Calculated properties

Within MACE-MPA-0 (machine-learned potential), RuIrNi2Al4 (R-3m) is found to have a lowest optical phonon at the zone centre (negative if imaginary) of 95.87 cm⁻¹.
Within PET-OMat-S (machine-learned potential), Ta3Nb4Co6 (R-3m) is found to have a lowest optical phonon at the zone centre (negative if imaginary) of 73.28 cm⁻¹.
SrZnGa2 (Cmcm) was studied in PET-OMAD-S (machine-learned potential), where its lowest optical phonon at the zone centre (negative if imaginary) equals 71.30 cm⁻¹.
BaCaAu2As2 (P-3m1) was studied in MACE-MPA-0 (machine-learned potential), where its lowest optical phonon at the zone centre (negative if imaginary) equals 49.43 cm⁻¹.
Within MEAM (force field), FePd3 (I4/mmm) is found to have a lowest optical phonon at the zone centre (negative if imaginary) of 127.4 cm⁻¹.
Sc6RuCo (I4/mmm) was studied in r2SCAN (remark: doubtful), where its lowest optical phonon at the zone centre (negative if imaginary) equals 67.22 cm⁻¹.
Within PBEsol, BaLa2Zn3 (P4/mmm) is found to have a lowest optical phonon at the zone centre (negative if imaginary) of 55.73 cm⁻¹.
Within MACE-MPA-0 (machine-learned potential), Ta3W4Mo2 (P-3m1) is found to have a lowest optical phonon at the zone centre (negative if imaginary) of 103.6 cm⁻¹.